DFT results

hexagonal YGaO3 [P63cm]
functional: r2SCANh
computed lowest direct bandgap: 4.58 eV
computed fundamental gap including spin–orbit effects: 4.58 eV
density: 5.62 g/cm³
signed distance to the hull of all other phases (positive above): 41 meV/atom

RbNa2CrO4 [P21/m]
functional: r2SCAN+U
formation energy from the elements: -1.95 eV per atom

half-Heusler ScPtSb [F-43m], (100) surface
functional: r2SCAN
surface energy per unit area: 1.40 J m⁻²

Cu₂HgSiSeS₃ [Cm]
functional: r2SCAN+rVV10
magnetic moment: 0.00 μB/atom

perovskite strontium cerate, temperature: 600
functional: Boltzmann equation in the hybrid HSE06
mean relative phonon linewidth at 600 K (BTE, HSE06): 12.34 %

CsInO2 [P63/mmc]
functional: r2SCAN
maximum directional lattice thermal conductivity at 300 K from the Boltzmann transport equation with r2SCAN: 7.27 W m-1 K-1

Sc₆WO₁₂ [R-3]
functional: r2SCAN
shear modulus μ: 83 GPa
Young's modulus: 217 GPa

TlTeS [P1], (1-11) surface
functional: r2SCAN+rVV10
surface energy per unit area: 0.36 J m⁻²

Sc2GeAs [P4/mmm]
functional: r2SCAN
magnetic moment: 0.00 μB/atom

RaMo3O10 [P21/c]
functional: r2SCANh
electronic dielectric constant: 4.07

KNbSI₄ [C2]
functional: a calculation of effective masses (r2SCAN on HSE06's structure, without spin-orbit coupling)
electron DOS mass: 3.93 m_0
hole DOS mass: 6.75 m_0
average effective mass of holes: 1.83 m_0
smallest vertical gap to the next band up among states near the conduction band edge: 0.48 eV
minimum directional electron effective mass: 0.67 m_0
m*e along the heaviest axis: 15.43 m_0

titanite-type CaAlSiO₄F
functional: HSE06
computed Eg: 7.27 eV

MAX-phase Ta₂GaC
functional: r2SCAN
current spin polarization P (majority minus minority): 0.00 %
smallest principal plasma frequency: 2.81 eV
largest plasma energy ħω_p along any direction: 5.76 eV
ρ0λ: 13.0 10⁻¹⁶ Ω m²
(ρλ)_min (best transport axis): 9.9 10⁻¹⁶ Ω m²
ρλ along the worst axis: 34.1 10⁻¹⁶ Ω m²

Rb₂TiTeO₆ [R3]
functional: r2SCAN+rVV10
V/N: 15.7 Å³/atom

Cs₂NiCl₅ [P4/mmm]
functional: harmonic phonons (r2SCAN, with PBEsol+U's Born charges)
min ω_opt(Γ) (r2SCAN, < 0 if imaginary): 51 cm^-1
highest optical phonon frequency at the Gamma point calculated with r2SCAN without LO/TO splitting: 342 cm^-1
ω_min at cell-doubling q-points (r2SCAN, negative if imaginary): 12 cm^-1
largest-magnitude imaginary frequency in the r2SCAN phonon spectrum (shown as negative, 0 if none): 0 cm^-1
maximum phonon energy ħω_max (r²SCAN): 352 cm^-1
centre of gravity of the r²SCAN vibrational density of states: 142 cm^-1

CdI2-type hafnium disulphide
functional: Boltzmann equation in r2SCAN+rVV10
relative coherence contribution to the lattice thermal conductivity at 300 K (BTE, r2SCAN): 1.00 %
smallest principal value of the lattice thermal conductivity tensor at 300 K from the Boltzmann transport equation with r²SCAN: 2.96 W m-1 K-1
mean ratio of phonon line width to phonon frequency at 300 K (DFT-BTE, r2SCAN): 2.80 %
lattice thermal conductivity (κxx + κyy + κzz)/3 at 300 K (r2SCAN, BTE): 13.62 W m-1 K-1

BeGeP2 [I-42d]
functional: optB86b-vdW
V/N: 17.5 Å³/atom

NaAg₃Ga₂ [P6/mmm]
functional: r2SCAN
density: 6.86 g/cm³
signed distance to the hull of all other phases (positive above): 37 meV/atom
atomisation energy per atom: 2.64 eV per atom
total DOS at the Fermi energy: 0.26 per eV per atom

Ga₂GeO₅ [Pnnm]
functional: HSE06
computed Eg: 4.48 eV

Nb₃Cr₃N [Fd-3m]
functional: r2SCAN
mean interband contribution to Im ε between 800 and 2500 nm: 56.1
⟨σ_abs⟩/V over the 700–1350 nm band for a small sphere in H₂O: 3.4 μm² per μm³
⟨σ_abs⟩/V over the 400–700 nm band for a small sphere in H₂O: 9.8 μm² per μm³

PrBO3 [Pnma], (101) surface
functional: r2SCAN
surface energy per unit area: 0.91 J m⁻²

cubic cadmium peroxide
functional: PBE0
V/N: 12.5 Å³/atom

Mn₅Ir [Cmmm]
functional: r2SCAN
bulk elastic modulus: 108 GPa

Ir₂InGa₂ [P4/nmm]
functional: r2SCAN
formation energy from the elements: -0.26 eV per atom